Formula; System; Method; Remark; Energy with respect to the mean of the two adjacent charge states (positive means this state is never stable) [eV]
reduced-density amorphous InGaZnO4 (ρ = 5.24 g cm⁻³); "O vacancy (charge +1; the missing O was bonded to 2 Ga and 1 Zn; nearest metals Ga at 1.7 Å, Ga at 1.8 Å, Zn at 3.3 Å, Ga at 3.9 Å and In at 3.9 Å)"; HSE06 hybrid DFT; "not checked against measurements; a learned potential made the glass"; 0.41